Computed values

PbMn2O6 (P-31m), start: r²SCAN; DFT (r2SCAN); r2SCAN mean-field band gap underlying one-shot GW: 0.99 eV
AcInO3 (Pnma), neutral oxygen-site vacancy; HSE06; change in total supercell magnetisation on introducing a vacancy: 0.00 μB
La4Ga2O9 cuspidine; r²SCAN; G: 49 GPa; elastic modulus: 129 GPa
Hg3Ge17 (Fd-3m); r2SCAN+rVV10; volume: 22.5 Å³ per atom
MgVS2 (R-3m); r2SCAN+rVV10; G: 60 GPa; elastic modulus: 147 GPa
Co3CuSi4(10-11) surface (R3), NM calculation; r²SCAN; surface energy γ: 1.29 J m⁻²
Ce2Ta4C5 (C2/m); r²SCAN; crystal density: 11.87 g cm⁻³; decomposition energy (negative if stable): -7 meV/atom; crystal binding energy relative to isolated atoms: 7.71 eV atom⁻¹; total DOS at the Fermi energy: 0.52 per eV per atom
La2NiGeO6 (P21/c); r2SCAN+U; G: 81 GPa; elastic modulus: 210 GPa
LaLu3Cr6O24 (P-1); r²SCAN; crystal density: 4.77 g cm⁻³; decomposition energy (negative if stable): 17 meV/atom; crystal binding energy relative to isolated atoms: 5.57 eV atom⁻¹
Sr2ZrSnSi2O10(100) surface (P21/c); band alignment (HSE06, as a correction to r2SCAN); E_CBM − E_CBM(GaN) at the HSE06 level: 1.60 eV; HSE06 VBO for holes coming from GaN: 1.15 eV; HSE06 barrier min(Φe, Φh) for injection from GaN at the most stable surface: 1.15 eV
Mg17Co3O20 (I4/m); HSE06; volume: 9.3 Å³ per atom
Sr3ZrTi2N6 (Pmmn); r²SCAN; volume: 15.3 Å³ per atom
Sr2Al4PoTe7 (C2), carriers: holes; HSE06; smallest eigenvalue of the HSE06 hole effective mass tensor: 0.26 mₑ; largest principal hole effective mass (HSE06): 1.26 mₑ; assured valence-band density of states effective mass at the HSE06 level: 0.67 mₑ; valence band complexity factor Nv*K* from HSE06: 1.4; assured hole Fermi surface complexity factor (HSE06): 1.4; smallest HSE06 direct gap between the top two valence bands near the band edge: 0.10 eV
Pt3Sb(114) surface (I4/mmm); r²SCAN; surface energy γ: 1.24 J m⁻²
MgScSi2Te6 (R3); r2SCAN+rVV10; net magnetization: 0.00 μB/atom
LaCuAs2 (P4/nmm); r2SCAN+rVV10; ΔHf: -1.00 eV atom⁻¹
CuP2O6 (C2/c); r2SCAN+U+rVV10; highest magnetic moment on any atom: 0.76 μB; saturation magnetization: 0.00 T; lowest energy among non-FM spin configurations, referenced to FM: -2 meV per magnetic atom
KLaHf2Au4Ga4 (P-6m2); r2SCAN+rVV10; net magnetization: 0.00 μB/atom
KBa4GaAs2Te3 (P21/c); r2SCAN+rVV10; volume: 38.7 Å³ per atom
WTc2Si (Fm-3m), hydrogen in an interstitial position; r²SCAN; binding energy of an extra hydrogen atom to the host lattice: -1.18 eV; partial atomic volume of a single added H atom: 3.0 Å3
Na2Li6Ir6As7 (P-6); r2SCAN+rVV10; volume: 15.6 Å³ per atom
CsPtGa4Ge2 (P4/mmm); r2SCAN+rVV10; G: 21 GPa; elastic modulus: 53 GPa
Sr4Bi3 (I-43d); r2SCAN+rVV10; net magnetization: 0.00 μB/atom
MoIn15Al16Sb32 (P-42m); r2SCAN+rVV10 (remark: the magnetic order is undecided); net magnetization: 0.05 μB/atom